DFT results

low-density a-InGaZnO4 (ρ = 4.75 g/cm³), H atom (neighbours Ga at 1.53 Å (which has 3 O); nearest O at 2.86 and 2.91 Å) at interstitial H (charge -1; as H on metal; nearest metals Ga at 1.5 Å, Ga at 3.2 Å and In at 4.0 Å) by HSE06 on r²SCAN geometries (remark: such values missed their lab check, which had only other elements; a learned potential made the glass; usually not the lowest form at this charge) -> quadrupole coupling C_Q of ²H 0.082 MHz, field-gradient asymmetry η 0.01
gas-phase atomization of BiI to Bi + I by r²SCAN-D4//ωB97X-D3(BJ) (remark: not checked against measurements) -> bond dissociation energy at 0 K 2.20 eV
hydroxylated α-cristobalite SiO2(101) with 4.9 single silanols per nm², reaction O-SiMe2(NMe2)* + H → O-SiMe(NMe2)(CH2)* + H2 (hydrogen abstraction by a radical; following O-H* + SiMe2(NMe2)2 → O-SiMe2(NMe2)* + HNMe2; the grafted Si is bonded to one O of the surface), 1.63 nm² cell by RPBE//r²SCAN+rVV10 (remark: not checked against measurements) -> adsorption energy before reaction (negative if bound) 0.08 eV, reaction energy (from the separated reactants to the separated products) -0.13 eV, reaction energy (from the separated reactants to the adsorbed products, before desorption) -0.08 eV, desorption energy of the gaseous product -0.05 eV
bare NiAl(110), Cl atom (bonded to Mo) of intact adsorbed MoCl5, coverage 1.08 per nm² by RPBE ΔSCF on r²SCAN+rVV10 geometries (remark: not checked against measurements; may be in another magnetic state; a charge-transfer final state, so the main line may lie higher) -> core-level Cl 2p3/2 binding-energy shift (relative to Cl bonded to H in gaseous HCl, after adding the adsorbate-free surface's work function) -6.17 eV
substrate-free ZrO2 film with a thickness of 5 cation layers, cut parallel to the (111) plane of the polar Pca21 crystal, polar axis c, 1×2 cell, with 1 × (O²⁻ added on the positive face and O²⁻ taken off on the negative face) per 92 Å² cell by one-shot HSE06 on r²SCAN+rVV10 orbitals and geometries (remark: not checked against measurements) -> surface energy (mean of both faces) 1.19 J/m², energy relative to the bulk monoclinic (P21/c) phase 401.7 meV per cation, energy of the crystal that it was cut from relative to the bulk monoclinic (P21/c) phase 62.4 meV per cation, energy change from the bare film (per pair of charges put on the faces, negative if favorable) -0.654 eV, change in ionisation energy from the bare film (from the bulk band edge, mean of both faces) -0.21 eV
gaseous TeO2F, name: fluorodioxotellurium by r²SCAN-D4//ωB97X-D3(BJ) (remark: not checked against measurements) -> vertical ionization energy 11.04 eV, adiabatic ionization energy (the cation is rearranged) 9.99 eV, vertical electron affinity 3.84 eV, anion vertical detachment energy 4.15 eV
lone sodium atom on a free-standing one-layer GaSe membrane with one missing Se atom in the top face, where it lands from below by r²SCAN+rVV10 (remark: this method missed its lab check) -> height above the sheet's mid-plane -4.29 Å
complexation reaction [Sb(OH)3] + C5H8O2 ⇌ [Sb(C5H7O2)(OH)2] + H2O in aqueous medium, ligand, in any protonation state: acetylacetonate by DLPNO-CCSD(T)/CBS//B3LYP-D4 plus ωB97M-V/SMD solvation with no outer waters (remark: not checked against measurements, and ωB97M-V/SMD's mean absolute error on binding constants is 8.1 log units) -> log10 of the equilibrium constant at 25 °C -5.2
gas-phase dissociative ionization e⁻ + In(OEt) → In⁺ + OEt + 2 e⁻ by PBE0-D3(BJ)//ωB97X-D3(BJ) (remark: not checked against measurements; a structure keeps a stray imaginary mode) -> thermochemical threshold energy at 0 K 9.03 eV
Si(100)-(2×1), with one OH and one H on each dimer, and every OH on the same side of the row, surface Si atom (bonded to H and 2 Si, and to O of the adsorbate; 1.4 Å below the adsorbate-free surface's top heavy atom) beside reacted MeSO3H (split into CH4O2S (with no bond to the surface) and O (on Si)), coverage 0.85 per nm² by HSE06 ΔSCF on r²SCAN+rVV10 geometries (remark: its lab check passed, but had no case like this; other products may be lower) -> core-level Si 2p3/2 binding energy (from the vacuum level of the adsorbate-free surface, calibrated to one measured line) 104.78 eV, core-level Si 2p3/2 binding-energy shift (relative to the substrate's own line) 1.10 eV
TiN (100), bare, reaction [C4H9O3P]H* + MoO2Cl2 → [C4H9O3P]MoO2Cl* + HCl at a full inhibitor layer of butylphosphonic acid (bound by BuPO3H2 → PC4H10O3* + ½ H2; 5.6 per nm²), less one molecule per cell,, 1.78 nm² cell by rev-vdW-DF2//r²SCAN+rVV10 (remark: not checked against measurements) -> reaction energy (from the separated reactants to the adsorbed products) 0.04 eV, reaction energy (from the separated reactants to the separated products) 0.01 eV
the gas-phase abstraction WH2Cp2 + Cl → WHCp2 + HCl by transition-state theory with Eckart tunneling on ωB97M-V//ωB97X-D3(BJ) (remark: not checked against measurements; in ωB97M-V at 300 °C it's limited by collisions, so only an upper bound; overstated, as the saddle lies below the reactants; strong spin-orbit coupling is left out) -> log10 of the rate constant in cm³ molecule⁻¹ s⁻¹ (100 °C, high-pressure limit) -9.4, log10 of the rate constant in cm³ molecule⁻¹ s⁻¹ (200 °C, high-pressure limit) -9.4, log10 of the rate constant in cm³ molecule⁻¹ s⁻¹ (300 °C, high-pressure limit) -9.3, log10 of the rate constant in cm³ molecule⁻¹ s⁻¹ (400 °C, high-pressure limit) -9.3
cyclo[CH2CH2CHCHCH](ad) → HCp(ad) + H(ad) step on the mixed Al/Ir termination of IrAl(110) by harmonic transition-state theory on rev-vdW-DF2 (remark: this method missed its lab check on barriers) -> log10 of the forward rate constant in s⁻¹ (200 °C) 7.6, log10 of the forward rate constant in s⁻¹ (300 °C) 8.7, log10 of the forward rate constant in s⁻¹ (400 °C) 9.5, log10 of the backward rate constant in s⁻¹ (300 °C, per site at unit coverages) 2.0
nitrogen–magnesium neutral-atom pair in isolation, lowest electronic state found, relative to the separate atoms by scalar-relativistic PBE0 (remark: not checked against measurements) -> interaction energy (0.3 Å apart) 917.0 eV, interaction energy (0.35 Å apart) 640.1 eV, interaction energy (0.4 Å apart) 454.6 eV, interaction energy (0.45 Å apart) 327.7 eV, interaction energy (0.5 Å apart) 240.1 eV, interaction energy (0.6 Å apart) 135.4 eV
Σ5 (310)[001] symmetric tilt grain boundary in fcc Cu, pulled along its normal at 0 K with the lateral lattice held, 40-site bicrystal 3.6 Å across at its narrowest with boundaries 12 Å apart, 450 eV cutoff, strain counted from the clean bicrystal's length, tension positive by r2SCAN -> normal stress (at 15.75% strain) 17.5 GPa
Zr:HfO2 in the antipolar Pbca phase, 75 cation% Zr, stress-free, one quasi-random Zr24Hf8O64 cell by LDA -> shortest edge of the pseudocubic cell 4.977 Å, middle edge of the pseudocubic cell 5.023 Å, longest edge of the pseudocubic cell 5.202 Å
C2* → 2 C* on the W(110) surface by harmonic transition-state theory on rev-vdW-DF2 (remark: this method missed its lab check on barriers) -> log10 of the forward rate constant in s⁻¹ (200 °C) -6.3, log10 of the forward rate constant in s⁻¹ (300 °C) -2.8, log10 of the forward rate constant in s⁻¹ (400 °C) -0.4, log10 of the backward rate constant in s⁻¹ (300 °C, per site at unit coverages) -1.7
6-cation-layer α-Al2O3(11-20) slab (corundum, R-3c) in vacuum, indexed on a 4.8 × 4.8 × 13.0 Å cell, with 1 H2O taken up on each face per 36 Å² cell by LDA on r²SCAN+rVV10 geometries (remark: the same calculation in r2SCAN+rVV10 missed its lab check) -> surface energy (mean of both faces, relative to the crystal and free H2O at 0 K) 1.20 J/m², energy change from the bare film (per H2O taken up, negative if favorable) -2.669 eV
polar Pca2₁ Hf0.5Zr0.5O2 containing Ba on 6.25% of cation sites together with compensating O-site vacancies on 3.12% of O sites, (111) film at +2% biaxial strain, one quasi-random Hf15Zr15Ba2O62 cell, single domain, axis 1 the long one and 3 along the polarization as counted from fluorite by PBEsol (remark: not checked against measurements; the polar phase is strongly distorted) -> elastic constant C11 253 GPa, elastic constant C22 314 GPa, elastic constant C33 328 GPa, elastic constant C23 90 GPa, elastic constant C13 69 GPa, elastic constant C12 79 GPa
aqueous Ge–H oxidation of germanium, modeled as a Ge(GeH3)2F-H cluster, with peracetic acid as the oxidant, 3 further explicit waters, etchant at 1 mol/L, multistep oxidation by ωB97M-V/SMD//B3LYP-D4 (remark: this method missed its lab check) -> electronic energy of the reactant complex relative to the separated reactants -36.4 kJ/mol, electronic energy of the intermediate relative to the separated reactants (adduct) -37.0 kJ/mol, electronic energy of the product complex relative to the separated reactants -428.8 kJ/mol
gaseous ZnEt(NH2), name: amido(ethyl)zinc by ωB97X-D3(BJ) -> Hirshfeld charge on the Zn atom 0.51 e, Hirshfeld charge on the ethyl ligand -0.23 e, Hirshfeld charge on the amido ligand -0.28 e
clean RuAl(110) slab, Cl atom (in Cl4Mo; bonded to Mo, and to Ru of the surface; one of 2 alike) of reacted MoCl5 (split into Cl4Mo (on Al and Ru) and Cl (on Al and Ru)), coverage 1.00 per nm² by RPBE ΔSCF on r²SCAN+rVV10 geometries (remark: not checked against measurements; other products may be lower) -> core-level Cl 2p3/2 binding-energy shift (relative to Cl bonded to H in gaseous HCl, after adding the adsorbate-free surface's work function) -4.25 eV
amorphous SiO2 capped with amorphous Al2O3, Si atom (bonded to 4 O at 1.59 to 1.65 Å; 3.5 Å from the defect's centre; 2.2 Å into the amorphous SiO2 from the interface) at an O vacancy (charge 0; 1.2 Å into the amorphous Al2O3 from the interface) in a stack by HSE06 ΔSCF (remark: atoms' shifts narrowly missed their lab check; one small model of the interface; the frozen core made Si's shifts 12% too large in test molecules) -> core-level Si 2p binding-energy shift (relative to the same atom without the defect) -0.19 eV
the gas-phase dissociative ionization e⁻ + B(SH)3 → B(SH)2⁺ + SH + 2 e⁻ by PBE0-D3(BJ)//ωB97X-D3(BJ) (remark: not checked against measurements) -> thermochemical threshold energy at 0 K 11.28 eV
amorphous In-Ga-Zn-O (In:Ga:Zn = 1:2:1), O atom (bonded to 2 In and 2 Ga; 3.87 Å from the defect) at interstitial H (charge +1; as a hydroxyl; nearest metals Ga at 2.5 Å, Ga at 2.5 Å, In at 2.6 Å, Ga at 2.9 Å and Ga at 3.3 Å) by LAK on r²SCAN geometries (remark: such values missed their lab check; a learned potential made the glass) -> quadrupole coupling C_Q of ¹⁷O 2.92 MHz
gallium antimonide GaSb [F-43m, No. 216], 1/2[1-10](111) slip, in the shuffle set, under 2% tensile biaxial strain in the plane by r2SCAN (remark: not checked against measurements) -> unstable stacking fault energy (also relaxed sideways) 1009 mJ/m², fraction of the slip at the energy's maximum (also relaxed sideways) 0.5
Ga2O3 (amorphous), O atom (bonded to 3 Ga; 3.22 Å from the defect) at an O vacancy holding one H (charge -1; as H on metal; the missing O was bonded to 3 Ga; nearest metals Ga at 1.7 Å, Ga at 1.9 Å, Ga at 2.3 Å, Ga at 3.4 Å and Ga at 3.6 Å) by r2SCAN (remark: such values missed their lab check; a learned potential made the glass; metals trap two of the electrons, and in HSE06 such forms are almost never as stable as charge +1) -> quadrupole coupling C_Q of ¹⁷O 4.77 MHz, field-gradient asymmetry η 0.20
monoclinic HfO2, V_O, on the O site with 3 Hf neighbours at a mean 2.08 Å, net spin 1 μB at charge +1 and 0 μB at charge 0, in a metastable form at charge 0 by r2SCAN (remark: this method missed its lab check) -> transition level above valence band (+1/0) 3.38 eV, transition level below conduction band (+1/0) 1.21 eV
SiClN(CH3)2 on Si-terminated MnP-type RhSi(011), axes b < a < c by optB88-vdW//rev-vdW-DF2 (remark: the same calculation in rev-vdW-DF2 missed its lab check) -> formation energy (against CH4(g), NH3(g), SiH4(g), HCl(g) and H2(g)) -1.42 eV
monoclinic (P21/c) Hf0.5Zr0.5O2 with La on 6.25% of the cation sites and compensating vacancies on 1.56% of the O sites, clamped to the polar phase's (111) plane at +1% biaxial strain, in its own lowest orientation, one quasi-random Hf15Zr15La2O63 cell by r²SCAN+rVV10 (remark: not checked against measurements) -> energy relative to the polar Pca21 film 31.3 meV per formula unit
vacant N site near the boundary between Al2O3 and GaN(0001), 1.5 Å into the GaN from interface 1, the Ga face, (0001), of GaN against Al2O3, total charge +1, reaction: the N vacancy + H2 → 2 H on its cations by HISS + transition-state theory with a kT/h prefactor (remark: one path at one site in one model; not checked against measurements) -> log10 of the zero-point-corrected forward rate per second (at 125 °C) 2.5, log10 of the zero-point-corrected forward rate per second (at 400 °C) 7.0, log10 of the zero-point-corrected reverse rate per second (at 125 °C) -12.1, log10 of the zero-point-corrected reverse rate per second (at 400 °C) -1.6
aqueous Ge-Si scission with F⁻ as the etching species (Ge(SiH3)F2-SiH3 cluster for SiGe), 3 further explicit waters, etchant at 1 mol/L, associative path by ωB97M-V/SMD//B3LYP-D4 (remark: this method missed its lab check) -> Gibbs energy of the reactant complex relative to the separated reactants (25 °C) 24.4 kJ/mol, Gibbs energy of the first transition state relative to the separated reactants (Ge-F forms, 25 °C) 36.1 kJ/mol, Gibbs energy of the first intermediate relative to the separated reactants (adduct, 25 °C) 5.7 kJ/mol, Gibbs energy of the second transition state relative to the separated reactants (Ge-O forms, 25 °C) 63.4 kJ/mol, Gibbs energy of the second intermediate relative to the separated reactants (adduct, 25 °C) 60.2 kJ/mol, Gibbs energy of the third transition state relative to the separated reactants (Ge-Si breaks, 25 °C) 131.4 kJ/mol